Calculated properties

Q: What does ωB97M-V//ωB97X-D3(BJ) give for gaseous SnH2(py) (name: dihydrido(pyridine)tin)?
A: The Sn 5p character of the orbital vacated on vertical ionization is 57 %, the Sn 5s character of the orbital vacated on vertical ionization is 23 %, the H 1s character of the orbital vacated on vertical ionization is 17 % and the r.m.s. radius of the orbital that loses an electron on vertical ionisation is 1.8 Å.